Calculated properties

optB88-vdW//rev-vdW-DF2 gives the reaction CH₂C(O)CHC(C)O* + O* → CHC(O)CHC(C)O* + OH* on the Mo(111) surface (remark: the same calculation in rev-vdW-DF2 missed its lab check) a transition-state energy relative to the separately adsorbed reactants of 1.47 eV.